Calculated properties

Within r²SCAN+D3(BJ), a sheet of H2ZnO2 [P-3m1] (4 layers) is found to have a thickness excluding van der Waals radii of 17.60 Å and an average interlayer spacing of 4.540 Å.
AlInO$_{3}$ [#9] was studied in GGA-PBEsol, where its calculated minimum direct band gap equals 2.180 eV.
A neutral As vacancy in zinc-blende GaAs [F-43m] (32-atom cell) was studied in PBE+D3, where its calculated largest E$_{g}$ near the Fermi energy equals 0.449 eV and its calculated E$_{LUMO}$ − E$_{HOMO}$ equals 0.000 eV. In experiments on undoped GaAs (sphalerite, F-43m), the band gap is 1.42 eV (298 K).
The (1 0 0) surface plane of ordered Ba$_{0.5}$Sr$_{0.5}$F$_{2}$ [#129] (4.2 Å film) was studied in HSE06@PBE, where its E$_{vac}$ − E$_{CBM}$ equals 0.94 eV.
Within HSE06@PBE, the (110) surface of 3C-SiC [F-43m] (9.3 Å film, hydrogen-capped) is found to have a calculated E$_{gap}$ of 2.97 eV. When bulk SiC (β (cubic, diamond-type), F-43m) is measured, the band gap is 2.2 eV.
Hg$_\text{Bi}$ (site 2 of 2) in TiBi$_{2}$NiS$_{6}$ [#146] (1 in 8) was studied in HSE (remark: not the ground state), where its calculated largest E$_{g}$ near the Fermi energy equals 1.099 eV, its calculated E$_{LUMO}$ − E$_{HOMO}$ equals 0.000 eV, its net spin magnetic moment per cell equals 7 Bohr magnetons and its largest atomic spin magnetic moment equals 1.495 Bohr magnetons.
Within revTPSS, a sheet of SnO [Pmn21] (4 layers) is found to have an E$_{vac}$ − E$_{CBM}$ of 3.50 eV. As measured, SnO (P4/nmm) has an electron affinity of 3.8 eV (printed film about 4 nm thick, UPS).
A neutral Te vacancy in wurtzite MgTe [P63mc] (36-atom cell) was studied in GGA-PBE, where its mean outward displacement of first-shell atoms from the defect site equals -0.362 Å and its maximum displacement of a host atom from its unrelaxed position equals 0.522 Å.
Si$_\text{B}$ in AlBN$_{2}$ [#26] (1 in 16) was studied in BLYP, where its net spin magnetic moment per cell equals 1 Bohr magnetons and its largest atomic spin magnetic moment equals 0.258 Bohr magnetons.
Within LDA, F substituting for O in rutile-type ZrO2 [P42/mnm] (1 in 16) (remark: doubtful: it includes the strain energy of another functional's geometry) is found to have a ΔE$_{sub}$ of 1.05 eV.
The (11$\bar{2}$0) surface plane of ordered Zr$_{0.5}$Ti$_{0.5}$N [#187] (9.1 Å film) was studied in GGA-PBEsol, where its vacuum work function equals 3.66 eV.
Within GGA-PBE, the (010) surface of TaGeSi [Fdd2] (4.4 Å film) is found to have a D(E) averaged from about 0.2 eV below to about 0.2 eV above E$_{F}$ of 0.539 states/eV per atom.
Within r²SCAN, Zr$_{2}$HfSe$_{6}$ [#148] is found to have a direction-averaged hole mass m$_{h}$ (harmonic mean) of 0.548 mₑ.
Within LDA, the (1 1 0) surface plane of PbSnS$_{2}$ [#123] (5.9 Å film) is found to have a surface energy σ of 0.21 J/m2.
Within GGA-PBE, the (11$\bar{2}$0) surface plane of PtSeTe [#156] (7.8 Å film) is found to have a D(E) averaged from about 0.2 eV below to about 0.2 eV above E$_{F}$ of 0.668 states/eV per atom.
Within GGA-PBEsol, the (11$\bar{2}$0) surface plane of manganese(II) telluride [#194] (4.1 Å film) (remark: not the ground state) is found to have an average nearest-neighbor distance ⟨d$_{NN}$⟩ of 2.706 Å, a height difference between the highest and lowest nuclei in the film of 2.917 Å and a minimum interatomic distance of 2.706 Å.
Within GGA-PBEsol, indium monobismuthide [#216] is found to have an a of 6.701 Å.
Within GGA-PBE, the (11-20) surface of CoFe [R-3m] (7.6 Å film) is found to have a net magnetization of 2.15 μB/atom.
Within GGA-PBE, the (110) surface of NaI [Fm-3m] (9.0 Å film) is found to have an ionization potential of 5.68 eV. When NaI (Fm-3m) is measured, the ionisation energy is 7.3 eV (photoemission threshold).
The (10-10) surface of hexagonal diamond Si [P63/mmc] (6.6 Å film, hydrogen-capped) was studied in HSEsol, where its calculated minimum direct band gap equals 1.721 eV. Experiment gives bulk Si (diamond, Fd-3m) a smallest direct gap of 3.3 eV (300 K).
Within HSE06@PBE, the (11$\bar{2}$0) surface plane of ordered Cd$_{0.5}$Hg$_{0.5}$S [#156] (6.3 Å film) is found to have a calculated minimum direct band gap of 2.445 eV.
Within GGA-PBE, V$_\text{Ge}^{0}$ (site 2 of 2) in ordered Ge$_{0.3}$Si$_{0.7}$ [#5] (40-atom cell) is found to have a mean outward displacement of first-shell atoms from the defect site of -0.365 Å and a maximum displacement of a host atom from its unrelaxed position of 0.497 Å.
A slab model of the (100) surface of TaPO$_{5}$ (about 10 Å thick (on the ordered crystal's own axes), with Se for the outermost O) was studied in HSE06@PBE, where its calculated minimum direct band gap equals 2.042 eV.
N$_\text{i}^{0}$ in NbZrN$_{2}$ [#187] (36-atom cell) was studied in GGA-PBEsol, where its maximum displacement of a host atom from its unrelaxed position equals 0.650 Å.
Within GGA-PBEsol, Ta$_\text{W}$ in ReWO$_{6}$ [#123] (1 in 4) (remark: doubtful) is found to have a ΔE$_{sub}$ of -1.31 eV.
S$_\text{Se}^{0}$ in ordered WS$_{1.5}$Se$_{0.5}$ [#25] (24-atom cell) was studied in PBE+D3(BJ), where its mean outward displacement of first-shell atoms from the defect site equals -0.022 Å and its maximum displacement of a host atom from its unrelaxed position equals 0.023 Å.
Within LDA, a sheet of MnPS3 [C2/m] (1 layer) (remark: not the ground state) is found to have a largest atomic spin magnetic moment of 4.113 Bohr magnetons.
V$_\text{S}^{0}$ in rock-salt magnesium sulphide [#225] (32-atom cell) was studied in HSE06@PBE, where its calculated largest E$_{g}$ near the Fermi energy equals 1.941 eV and its calculated E$_{LUMO}$ − E$_{HOMO}$ equals 1.941 eV.
Within GGA-PBE, the (0 1 0) surface plane of AlNaK$_{2}$As$_{2}$ [#72] (15.1 Å film) is found to have an E$_{vac}$ − E$_{CBM}$ of 1.27 eV.
MnCrNb$_{2}$P$_{2}$ [#31] was studied in MACE-MPA-0 (machine-learned potential), where its formation energy per atom equals -0.81 eV per atom.
Fe$_\text{Sn}$ (next to 4 S and 2 Se) in ordered SnS$_{1.5}$Se$_{0.5}$ [#44] (1 in 8) was studied in GGA-PBE, where its calculated E$_{LUMO}$ − E$_{HOMO}$ equals 0.000 eV.
WMoS2Te2 [P3m1] was studied in rev-vdW-DF2, where its a equals 3.347 Å and its c-axis lattice parameter equals 13.10 Å.